First-principles data

We ran r²SCAN+U+rVV10 on Cl1 Cu3 O8 Pb3 Sr3 (Pm, #6) and found that its states at the Fermi level per eV per atom of its element (Sr 4d) is 0.002, its states at the Fermi level per eV per atom of its element (Pb 6s) is 0.002, its states at the Fermi level per eV per atom of its element (Pb 6p) is 0.010, its states at the Fermi level per eV per atom of its element (Cu 3d) is 0.14, its states at the Fermi level per eV per atom of its element (O 2p) is 0.058 and its states at the Fermi level per eV per atom of its element (Cl 3p) is 0.007.

When Ba2 Mg1 Pt2 (Ibam, #72) is calculated with r2SCAN, the states at the Fermi level per eV per atom of its element (Ba 5d) is 0.50 and the states at the Fermi level per eV per atom of its element (Pt 5d) is 0.094.

When Au2 Ga8 Pt3 (Cmmm, #65) is calculated with r2SCAN, the states at the Fermi level per eV per atom of its element (Pt 5d) is 0.29, the states at the Fermi level per eV per atom of its element (Au 5d) is 0.071, the states at the Fermi level per eV per atom of its element (Ga 4s) is 0.075 and the states at the Fermi level per eV per atom of its element (Ga 4p) is 0.25.

When Al1 Sb1 Se4 (C2/m, #12) is calculated with r²SCAN+rVV10, the states at the Fermi level per eV per atom of its element (Al 3p) is 0.020, the states at the Fermi level per eV per atom of its element (Sb 5s) is 0.068, the states at the Fermi level per eV per atom of its element (Sb 5p) is 0.015 and the states at the Fermi level per eV per atom of its element (Se 4p) is 0.41.